First-principles data

Within GW (G0W0 from PBE), HfTi3O8 [Pm] (+2% biaxial strain in the (001) plane) is found to have a computed smallest direct gap of 5.007 eV.

Within B3LYP, spinel Ga$_2$MgO$_4$ is found to have a computed smallest direct gap of 5.429 eV.